bare α-Al2O3(0001), surface O atom (bonded to 3 Al, and to Mo of the adsorbate; 0.1 Å below the adsorbate-free surface's top heavy atom) beside the adsorbed product of the step MoF6 → MoF5* + F*, coverage 0.73 per nm² by r2SCAN on r2SCAN+rVV10 geometries (remark: the product may have lower forms) => Q<sub>Bader</sub> of O (ground state) -1.50 e
amorphous HfO<sub>2</sub> with a surface OH density of 6.7 nm⁻², surface O atom (bonded to H and Hf, and to Al of the adsorbate; donating an H bond to O; 0.1 Å below the adsorbate-free surface's top heavy atom) beside intact adsorbed AlMe3, coverage 0.84 per nm² by r2SCAN on r2SCAN+rVV10 geometries (remark: one small patch, and a learned potential made the glass; a bond of the surface opens) => Q<sub>Bader</sub> of O (ground state) -1.49 e, Bader charge of O with the core hole (hole charge included) -0.89 e
α-cristobalite SiO<sub>2</sub>(101) with 4.9 Q³ silanols/nm², O atom (in C2H7O2Si; bonded to H and O; accepting an H bond from O, donating an H bond to O) of the adsorbed product of the step O-SiMe2(NMe2)* + H2O2 → O-SiMe2(OOH)* + HNMe2 (earlier: SiMe2(NMe2)2 binds at O-H and loses NMe2 as HNMe2), coverage 0.61 per nm² by r2SCAN on r2SCAN+rVV10 geometries (remark: the product may have lower forms; less sure, as electrons probably drifted into a level that the hole pulls down) => Bader charge of O with the core hole (hole charge included) -0.47 e, gain in QTAIM electron population of the adsorbate due to the core hole (exaggerates the charge transfer) 0.11
monoclinic ZrO2 (P21/c), Mg on Zr's site, charge 0, atom: O with 1 O at 1.49 Å, 1 Mg at 2.06 Å and 1 Zr at 2.22 Å, 2.1 Å from the defect by r2SCAN => QTAIM atomic charge of O in the ground state -0.75 e, Δq<sub>Bader</sub>(O) relative to the pristine bulk 0.55 e
IGZO (P2/m, monoclinic), Si-vacancy pair (Si<sub>Ga</sub>–V<sub>In</sub>), Ga and Zn ordered in rows, charge -2, on the In site with 6 O at 2.15 to 2.21 Å by r2SCAN => QTAIM charge of a single O atom 1.1 Å away from the defect centre -1.49 e, QTAIM charge of a single O atom 1.9 Å away from the defect centre -1.49 e, mean Bader charge per atom for 2 O atoms lying 2.7 Å from the defect center -1.27 e, QTAIM charge of a single In atom 2.8 Å away from the defect centre 1.96 e, mean Bader charge per atom for 2 O atoms lying 2.9 Å from the defect center -1.50 e, QTAIM charge of a single O atom 3.1 Å away from the defect centre -1.25 e
hexagonal La2O3 (P-3m1), Si on La's site, charge +1, atom: O with 1 Si at 1.65 Å and 3 La at 2.66 to 2.81 Å, 1.6 Å from the defect by r2SCAN => QTAIM atomic charge of O in the ground state -1.56 e, Δq<sub>Bader</sub>(O) relative to the pristine bulk -0.20 e
monoclinic gallium oxide, As incorporated on the O sublattice (As<sub>O</sub>), charge -1, on the O site with 3 Ga at 1.84 to 1.94 Å, atom: O with 4 Ga at 1.83 to 2.18 Å, 3.0 Å from the defect by r2SCAN => QTAIM atomic charge of O in the ground state -1.31 e, Δq<sub>Bader</sub>(O) relative to the pristine bulk 0.00 e